Simulation summary

Task: estimate the rev-vdW-DF2 result for adsorbed P2 on Rh(111) (remark: a pose with a barely broken bond is lower; some starts fell apart, so it may be short-lived).
Answer: closest P(ads)–Rh(surf) contact 2.21 Å and intra-adsorbate P–P bond length 2.28 Å